Calculated properties

GaMg in Cmcm; DFT-r2SCAN; lattice constant a 3.971 Å; lattice constant b 9.684 Å; lattice constant c 4.085 Å; density 3.976 g/cm³; mean distance to the nearest neighbour 2.629 Å; shortest distance between two atoms 2.534 Å
CaPdBi in F-43m, (110) surface, 11.8 Å film; MS-PBEl; work function 3.48 eV
Yb4H4Br3Cl in I4mm; DFT-HSE06; volume 21.0 Å³ per atom
CuAgCo2 in R-3m, (11-20) surface plane, t_film = 7.7 Å; DFT-HSE06; work function 4.06 eV
In4PAs3 in Pm; DFT-HSE06; calculated widest gap near the Fermi level 0.616 eV; calculated gap between filled and empty levels 0.616 eV
Al3Zr5N in P63/mcm; DFT-HSE06; density of states within about 0.4 eV of the Fermi level 0.492 states/eV per atom
Sc2Ru6B in Fm-3m; SOGGA; density of states within about 0.4 eV of the Fermi level 1.275 states/eV per atom
ZrSnS3 in Pnma, (010) surface plane, t_film = 3.7 Å; DFT-HSE06; ionization potential 6.73 eV
NbRhCuIn in F-43m; HISS; calculated band gap 0.28 eV
chalcopyrite CdGeAs2; DFT-HSE06; energy of formation -0.16 eV per atom [experimental value: formation enthalpy -64.8 kJ/mol, or -0.168 eV/atom]
Bi2Sb4Se3Te6 in P3m1, neutral Bi vacancy (next to 3 Se and 3 Te), 45-atom cell; HSE06+D3(BJ); calculated gap between filled and empty levels 0.000 eV
monoclinic NbAlO4, hafnium-for-aluminum substitution, 1/6 substitution; r²SCAN+rVV10; net spin moment of the cell 1 μB; largest spin moment on one atom 0.316 μB